Hf<sub>4</sub>PbSiAs<sub>6</sub> (space group No. 121) by GGA-PBEsol (remark: without LO-TO splitting) => highest zone-center phonon frequency 269 cm-1